DFT results

- initially bare MgO(100), then modified (O replaced by 2 F: 5.7 per nm²), recoil ejection of MgF from the surface, kick along the outward normal to the group MgF as a whole with ligands that it shared with its neighbours, which has 1 Mg-O, 3 Mg-F and 2 F-Mg bonds to the surface and whose Mg lies 0.16 Å below the highest atom, 1.41 nm² cell at 0 K, one trajectory after a recoil of 16.85 eV: r²SCAN molecular dynamics attractive force drawing MgF back to the surface after 50.87 fs 2.70 eV/Å, attractive force drawing MgF back to the surface after 61.46 fs 2.60 eV/Å, attractive force drawing MgF back to the surface after 73.65 fs 2.43 eV/Å, attractive force drawing MgF back to the surface after 89.45 fs 2.01 eV/Å, attractive force drawing MgF back to the surface after 108.72 fs 1.18 eV/Å, attractive force drawing MgF back to the surface after 131.62 fs 0.33 eV/Å